{"formula": "(0001) face of beta-Si3N4 carrying 6.0 NH2 sites and 6.0 NH sites per nm²", "case": "band of the antisymmetric C-H stretch of CH3 bonded to N (the lower in wavenumber of 2 such; 2 modes per cell) at the reacting site after the step N-H* + Mo(NtBu)2(NMe2)2 → N-Mo(NtBu)2(NMe2)* + HNMe2, 1.5 nm² supercell", "xc": "r²SCAN+rVV10", "remark": "such values missed their lab check in r2SCAN+rVV10; the product may have lower forms", "harmonic wavenumber (intensity-weighted mean) [cm-1]": 2988, "anharmonic wavenumber (Morse estimate) [cm-1]": 2849, "harmonic wavenumber with D in place of H [cm-1]": 2209}
{"formula": "α-cristobalite SiO2(101) slab bearing 4.9 single silanols (≡Si-OH) per square nanometer of surface", "case": "loss peak (mostly the O-H stretch of hydrogen-bonded OH2 bonded to Y) in the infrared difference spectrum (after less before, reacting groups only, field normal to the surface, 20 cm-1 line width) of the step Y-O-H* + HfCl4 → Y-O-HfCl3* + HCl (earlier: YCp3 binds at O-H and loses Cp as CpH, then H2O replaces the grafted group's Cp with OH, releasing CpH (twice)), 1.6 nm² supercell", "xc": "r²SCAN+rVV10", "remark": "such values missed their lab check in r2SCAN+rVV10; one OH had gained or lost an atom beforehand, which the equation doesn't show; noisy force constants; the product may have lower forms", "harmonic wavenumber [cm-1]": 3245}